orthorhombic Er₂Ru₃Si₅ [Ibam], 99Ru Mössbauer parameters by r2SCAN -> mean isomer shift against Ru metal -0.26 mm/s